First-principles data

rev-vdW-DF2 predicts that the band of the wag of CH2 bonded to C and N (mixed with the umbrella of CH3 bonded to C; 5 modes per cell) at the reacting site after the step Si-H* + Hf(NEt2)4 → Si-Hf(NEt2)3* + HNEt2 on H–Si(100)(2×1) with one Si–H bond per dimer atom (in-plane cell area of 1.2 nm²) (remark: the product may have lower forms) has a harmonic vibrational frequency (intensity-weighted average) of 1334 cm⁻¹.
PBE0-D3(BJ) on r2SCAN+rVV10 geometries gives one N2 molecule in a-GeSe (at one cell's bottleneck, in a ring of 8 Ge and 5 Se atoms, centred 2.01 Å from the nearest atom of the undisturbed glass, closest contact N to Se 2.78 Å) (remark: not checked against measurements; a learned potential made the glass; the barrier is only a lower bound for its path; a lower path may be missing; the top is approximate, as no saddle converged) a gas permeation barrier, taken as the maximum insertion energy along the easiest path through the glass with respect to the free gas of 1.42 eV and a diffusion energy barrier ΔE_diff (top of the easiest pathway through the glass, with the lowest-energy site as zero) of 1.65 eV.
rev-vdW-DF2//r2SCAN+rVV10 gives the reaction SiHCl* → SiH* + Cl* (decomposition of an adsorbed fragment; the group's Cl moves to a surface Si atom that is two bonds from its site) bridging the two atoms of one dimer (Si and Si) on otherwise clean Si0.5Ge0.5(001)-2×1, strained to the lattice of Si (−2.0%) (2.36 nm² cell) (remark: not checked against measurements; one random arrangement of the alloy) an energy of the products relative to the reactants of -0.05 eV.
r2SCAN+rVV10 predicts that Hf0.5Zr0.5O2:Al,H (antipolar Pbca, Al = 3.12% of cations, H = 1.56% of anions) (relaxed lattice parameters and positions (zero stress), one Zr16Hf15AlO63H SQS, no configurational averaging) has an average AIM (Bader) charge of Al of 2.60 e, an average AIM (Bader) charge of Hf of 2.73 e, an average AIM (Bader) charge of Zr of 2.68 e, an average AIM (Bader) charge of H of -0.62 e and an average AIM (Bader) charge of O of -1.36 e.
LAK on r2SCAN geometries gives an In atom (neighbours O at 1.98, 2.03, 2.09 and 2.12 Å; nearest metal In at 3.22 Å; 5.45 Å from the defect) at an O vacancy (charge +1; the missing O was bonded to 2 In and 1 Zn; nearest metals In at 2.1 Å, Zn at 2.4 Å, Zn at 2.8 Å, Zn at 3.7 Å and Ga at 4.0 Å) in InGaZnO4 in a low-density amorphous state at 4.75 g/cm³ (remark: a learned potential made the glass; this form is never the stable one in HSE06) a spin-up minus spin-down s-electron count in the atomic PAW sphere of 0.000 electrons, a p spin population ρp inside the atom's PAW sphere of 0.001 electrons and a local d spin magnetization in the PAW sphere of 0.001 electrons.
PBEsol predicts that the band of the rock of CH2 bonded to C and Ir (mixed with the rock of CH3 bonded to C; one mode per cell) at the reacting site before the step ZnEt* → Zn* + Et* (earlier: ZnEt2 dissociates at its bond to Et) on pristine Ir(111) (in-plane cell area of 1.0 nm²) (remark: such values missed their lab check in r2SCAN+rVV10) has a harmonic normal-mode frequency of 631 cm⁻¹.
r2SCAN predicts that cleavage along the (100) plane of AlSb in F-43m, cubic (complementary Al- and Sb-terminated surfaces, initial interplanar distance 1.54 Å at the cleavage plane) (remark: may depend on the slab's thickness) has an unrelaxed cleavage energy at full separation of 3.158 J/m^2.
optB88-vdW//rev-vdW-DF2 predicts that CoCl on Al/Co-terminated CoAl(110) with 3.3 preadsorbed CH3CH(CH2)CH3 per nm² (in-plane cell area 0.91 nm²) (remark: the same calculation in rev-vdW-DF2 missed its lab check on clean surfaces; the program warned about an electronic state) has an adsorption energy difference from the bare surface (positive if weaker) of -0.38 eV.
HSE06 predicts that the V_O-V_O complex in α-quartz SiO2 (spin-polarized, total moment 0 μB at charge state +2 and 1 μB at charge state +1) (remark: one charge is never the lowest (negative U); an unsure charge correction) has a generalised configuration coordinate offset ΔQ between the +2 and +1 charge states of 3.26 amu^½ Å and a max. atomic displacement, +2/+1 of 0.54 Å.
rev-vdW-DF2//r2SCAN+rVV10 gives the etch step (*N)SiF3 + HF(g) → *NH + SiF4(g) (HF breaking the last Si-N back bond; once the site has reacted with 2 HF; the site also has a dative bond) on β-Si3N4(0001) with 6.0 NH2 and 6.0 NH per nm² (1.50 nm² cell) (remark: r2SCAN+rVV10 missed its lab check on barriers; a higher saddle may lie on the way; other bonds change too; the reference surface relaxed to a lower form; the saddle covers only a later part of the step) a reaction barrier with respect to the adsorbed reactant of 0.88 eV, a TS energy relative to separated reactants of 0.13 eV and an overall barrier including desorption (largest rise from any state to a later one) of 0.88 eV.
optB88-vdW//rev-vdW-DF2 predicts that the reaction SiH3CH3* → CH3* + SiH3* on Si-terminated tetragonal MoSi2(112) precovered with 4.0 N(CH3)2 per nm² (1.24 nm² cell) (remark: the same calculation in rev-vdW-DF2 missed its lab check on clean surfaces' barriers; an adsorbed state may be short-lived; the barrier may be too low, as DFT didn't follow the whole path) has a reverse activation barrier from the separately adsorbed products of 2.12 eV.
HSE06 ΔSCF on r2SCAN+rVV10 geometries gives an O atom (bonded to C; one of 2 alike) of intact adsorbed CoCp(CO)2 on bare GaAs (110) substrate (surface coverage 0.74 nm⁻²) (remark: its lab check passed, but had no case like this; less sure, as electrons probably drifted into a level that the hole pulls down) a binding energy Eb of the oxygen 1s level with respect to the vacuum level of the surface without adsorbates (calibrated to one measured line) of 538.75 eV.
r2SCAN predicts that a Ga atom (bonded to 4 O; to 5 O without the defect; 2.92 Å from the defect) at an O vacancy holding two H (charge +2; as one H on metal and a hydroxyl; the missing O was bonded to 1 In, 1 Ga and 1 Zn; nearest metals Ga at 2.0 Å, In at 2.2 Å, Zn at 2.2 Å, Ga at 3.2 Å and Ga at 3.8 Å) in amorphous InGaZnO_x (In/Ga/Zn molar ratio 1/4/1) (remark: not checked against measurements; a learned potential made the glass; without the cell's charged background, about 0.2 eV higher per unit of positive charge; with the core hole its sign may differ) has an initial-state Ga 1s core-level binding energy shift relative to the Ga average in the defect-free film of 0.46 eV and an initial-state chemical shift of the Ga 1s XPS binding energy from the same atom's defect-free value of 0.71 eV.
r2SCAN+rVV10 predicts that zinc blende AlN with Zn on 25% of the cation sites and Sn on 25% of the cation sites (stress-free, one quasi-random Al24Zn12Sn12N48 cell) has an average AIM (Bader) charge of Al of 2.49 e, an average AIM (Bader) charge of Sn of 2.00 e, an average AIM (Bader) charge of Zn of 1.09 e and an average AIM (Bader) charge of N of -2.02 e.
HSE06-D3(BJ)//r2SCAN+rVV10 gives the etch step *InCl + Cl2(g) → *InCl-Cl + Cl (on 1 As), where Cl is shared with In (Cl2 splitting its Cl-Cl bond; once the site has reacted with 1 Cl2) on adsorbate-free InAs(110) (surface area of 1.57 nm² per cell) (remark: not checked against measurements; a barrierless path may exist; a higher saddle may lie on the way; a lower path may exist; the saddle covers only a later part of the step; the saddle covers only part of the step) a transition-state energy relative to the final state, ETS − EFS of 0.11 eV.
r2SCAN on HSE06 geometries gives the Ti_Hf-V_Si complex in HfSiO4 in I41/amd, tetragonal (q = -1, S = 1/2, approximately C_2v symmetry) a spin population summed over all Hf atoms of -0.02 electrons, a spin population summed over all O atoms of 1.02 electrons, a spin population summed over all Si atoms of 0.00 electrons and a spin population summed over all Ti atoms of 0.00 electrons.